epsilon-Ti2N (P42/mnm)
functional: r²SCAN
r2SCAN resistivity of a square wire of width 8 nm at 300 K, including any spin-orbit correction: 18.5 μΩ-cm
Drude relaxation time at 300 K (r2SCAN, with any spin-orbit correction): 13.7 fs
Ziman resistivity ρ_e-ph at T = 77 K (r²SCAN plus SOC correction, if any): 1.46 μΩ-cm
r2SCAN plasma energy including any spin-orbit correction: 3.95 eV
temperature coefficient of the phonon-limited resistivity at 300 K (r2SCAN, with any spin-orbit correction): 0.451 % per K
maximum-to-minimum directional resistivity ratio: 2.90